{"compound": "Mg2Zn3S5", "space_group": "R3m, #160", "system": "(11-20) slab, 7.7 Å film", "method": "GGA-PBEsol", "surface energy [J/m^2]": 0.52}
{"compound": "rock-salt MgS", "method": "HSE03", "theoretical largest E_g near the Fermi energy [eV]": 3.576, "theoretical ε(lowest unoccupied) − ε(highest occupied) [eV]": 3.576}